Computed values

Task: estimate the r2SCAN meta-GGA result for the Cd2MgS3 (10-10) surface (P-3m1, no. 164) (6.5 Å film).
Answer: ionisation energy 5.04 eV

Task: estimate the r2SCAN meta-GGA result for Ta-site Hf in Al2CTa3 (P4132, no. 213) (1 in 12).
Answer: ΔE_sub -0.22 eV

Q: What does HSE06 hybrid DFT give for a thin (11-20)-oriented layer of AgInTi (about 9 Å thick, with Au for the outermost Ag)?
A: The workfunction is 4.59 eV.

Q: What does HSE06 hybrid DFT give for a thin (100)-oriented layer of Co2Hf2In (about 7 Å thick (on the ordered crystal's own axes), with Mn for the outermost Co)?
A: The calculated energy gap is 0.00 eV.

Q: What does HSE06 hybrid DFT give for the BaCu2HfSe4 (001) surface (I222, no. 23) (8.5 Å film)?
A: The surface energy γ is 0.15 J/m2.

Q: What does r2SCAN meta-GGA give for a neutral Sn vacancy in VSnS3Te (P3m1) (24-atom cell)?
A: The DOS near EF (about ±0.4 eV) is 0.496 states/eV per atom, the spin polarisation near the Fermi level is 69.98 %, the net spin magnetic moment per cell is 1.02 μB and the maximum local spin moment is 1.366 μB.

Q: What does HISS give for a thin (110)-oriented layer of CaO3Sn (about 12 Å thick (on the ordered crystal's own axes), with Ba for the outermost Ca) (remark: doubtful: the cells may differ in a second way, such as a distortion that only some of them made, so their differences needn't come from the stated change)?
A: The CBM depth below vacuum is 1.69 eV.

Task: estimate the r2SCAN meta-GGA result for Ag-site Pt in AgMgY2 (Fm-3m, no. 225) (1 in 8).
Answer: ΔE_sub -1.95 eV

Q: What does DFT (PBEsol) give for Cl substituting for S (6-fold site) in Ta3S4 (P63/m) (1 in 16)?
A: The DOS near EF (about ±0.4 eV) is 0.349 states/eV per atom.

Q: What does DFT-LDA give for the AlAs2Ga4P3 (11-20) surface (R3m, no. 160) (7.8 Å film)?
A: The calculated Eg (direct) is 1.497 eV.

Task: estimate the vdW-DF2 result for La2Pt2Au (P4/mbm) (remark: doubtful).
Answer: DOS near EF (about ±0.2 eV) 0.532 states/eV per atom

Task: estimate the HSE12s result for Fe5Si (P-3m1, no. 164).
Answer: calculated energy gap 0.00 eV

Task: estimate the LAK result for the Cl2INa (10-10) surface (P63/mmc, no. 194) (11.4 Å film).
Answer: CBM depth below vacuum 4.41 eV

As measured, bulk ZrNi2Ga (L2_1 Heusler, Fm-3m) has a band gap of 0 eV (a metal, no gap).
Q: What does rev-vdW-DF2 give for the (110) surface of Heusler ZrNi2Ga (Fm-3m) (6.4 Å film)?
A: The calculated energy gap is 0.00 eV.

Task: estimate the HISS result for the neutral Mo vacancy in Hf2Mo3Si (P63/mmc, no. 194) (36-atom cell).
Answer: DOS near EF (about ±0.4 eV) 0.544 states/eV per atom

Task: estimate the r2SCAN meta-GGA result for the ClO2SbSr (110) surface (P21/m, no. 11) (10.5 Å film).
Answer: CBM depth below vacuum 2.64 eV